1. β-Si3N4(0001) with surface group densities of 6.0 nm⁻² for NH2 and 6.0 nm⁻² for NH, etch step (*N)Si(OH)3 + H2O(g) → *NH + Si(OH)4(g) (H2O breaking the last Si-N back bond, with a neighbouring group of the surface as the proton's relay; once the site has reacted with 2 H2O), cell area 1.50 nm²: transition-state theory on RPBE//r2SCAN+rVV10 (remark: r2SCAN+rVV10 missed its lab check on barriers; a lower path may exist) log10 of the rate of crossing the barrier in s⁻¹ (from the gas at 1 Torr, per free site, 25 °C) -13.6, log10 of the rate of crossing the barrier in s⁻¹ (from the gas at 1 Torr, per free site, 250 °C) -5.6, log10 of the rate of crossing the barrier in s⁻¹ (from the gas at 1 Torr, per free site, 600 °C) -1.2, log10 of the rate constant of crossing the barrier in s⁻¹ (from the adsorbed state, 25 °C) -6.3, log10 of the rate constant of crossing the barrier in s⁻¹ (from the adsorbed state, 250 °C) 3.1
2. α-cristobalite SiO2(101) slab terminated by 4.9 single Si–OH groups per nm² of surface, etch step (*O)SiCl3 + HF(g) → *OH + SiCl3F(g) (HF breaking the last Si-O back bond; once the site has reacted with 2 HCl), cell area 1.63 nm²: transition-state theory on HSE06-D3(BJ)//r2SCAN+rVV10 (remark: r2SCAN+rVV10 missed its lab check on barriers) log10 of the rate of crossing the barrier in s⁻¹ (from the gas at 1 Torr, per free site, 25 °C) -16.0, log10 of the rate of crossing the barrier in s⁻¹ (from the gas at 1 Torr, per free site, 250 °C) -8.2, log10 of the rate of crossing the barrier in s⁻¹ (from the gas at 1 Torr, per free site, 600 °C) -4.0, log10 of the rate constant of crossing the barrier in s⁻¹ (from the adsorbed state, 25 °C) -14.7, log10 of the rate constant of crossing the barrier in s⁻¹ (from the adsorbed state, 250 °C) -2.9, log10 of the rate constant of crossing the barrier in s⁻¹ (from the adsorbed state, 600 °C) 3.4
3. Ge(100)-(2×1), with one SH and one H on each dimer, and every SH on the same side of the row, etch step (*Ge)2(*GeH)Ge(SH) + HBr(g) → (*Ge)2(*GeH)GeBr + H2S(g) (HBr replacing SH), at the Ge that starts bonded to S at 2.27, Ge at 2.45, Ge at 2.46 and Ge at 2.51 Å, whose 2.27 Å bond breaks, 1.28 nm² cell: transition-state theory on RPBE//r2SCAN+rVV10 (remark: r2SCAN+rVV10 missed its lab check on barriers) log10 of the rate of crossing the barrier in s⁻¹ (from the gas at 1 Torr, per free site, 25 °C) -12.7, log10 of the rate of crossing the barrier in s⁻¹ (from the gas at 1 Torr, per free site, 250 °C) -6.3, log10 of the rate of crossing the barrier in s⁻¹ (from the gas at 1 Torr, per free site, 600 °C) -2.9
4. (2×1) Si(100) with I on every dimer atom, one each, etch step (*Si)2(*SiI)SiI + Br(g) → (*Si)2SiIBr + *SiI• (Br• breaking the Si-Si dimer bond), 1.18 nm² supercell: transition-state theory on HSE06-D3(BJ)//r2SCAN+rVV10 with a ωB97M-V cluster correction (remark: r2SCAN+rVV10 missed its lab check on barriers; includes the strain of a crowded layer; semilocal DFT tends to lower or remove radicals' barriers; without the halogen atom's spin-orbit coupling) log10 of the rate of crossing the barrier in s⁻¹ (from the gas at 1 Torr, per free site, 25 °C) -4.8, log10 of the rate of crossing the barrier in s⁻¹ (from the gas at 1 Torr, per free site, 250 °C) -1.3, log10 of the rate of crossing the barrier in s⁻¹ (from the gas at 1 Torr, per free site, 600 °C) 0.6